First-principles data

compound, space group, system, functional, remark, result
Cu2ZrF8, "I422, #97", -, SevenNet-l3i5 (machine-learned potential), -, lowest zone-centre optic mode frequency (negative when imaginary) 49.74 cm⁻¹
Heusler MnRu2Ga, "Fm-3m, #225", "(110) slab, 8.4 Å thick film", DFT (PBEsol), not the ground state, surface energy 2.59 J/m^2